DFT results

r²SCAN+rVV10 gives Sr2Fe2OS2H2 (I4/mmm) a V/N of 15.7 Å³/atom.
AM05 predicts that Na₂ZrF₆ (P3̄1m) (remark: doubtful) has a conduction-band effective mass of 6.08 m_e.
PET-OMAD-S (machine-learned potential) predicts that Ga₂AlNAs₂ (P3m1) (same cell size and shape as In₂AlNAs₂) (remark: without LO-TO splitting) has an ω_max(Γ) of 491 cm⁻¹.
DFT-PBEsol gives Ge₆STe₅ (C2/m) (remark: doubtful: the gap is so narrow that the bands may be inverted) a conduction-band effective mass of 0.04 m_e.
DFT-HSE06 gives Au₄Ag (C2/m) an electronic DOS in a window of about ±0.4 eV centered on the Fermi energy of 0.219 states/eV per atom.
HSEsol+SOC gives NiAuIn₄ (P4/mmm) a calculated electronic band gap of 0.00 eV.
SG4 gives CaMg₂CdO₄ (Cmmm) (remark: doubtful) a reciprocal of the direction-averaged inverse hole effective mass of 0.890 m_e.
PET-OMAD-S (machine-learned potential) predicts that Ag2ZnGeSe4 (I-4) has a mean κ_lat (T = 300 K) of 0.869 W/m-K, a κph(300 K) perpendicular to the c axis of 0.894 W/m-K, a lattice contribution to the c-axis thermal conductivity at 300 K of 0.819 W/m-K and a directionally averaged lattice thermal conductivity at 300 K without isotope scattering of 0.872 W/m-K.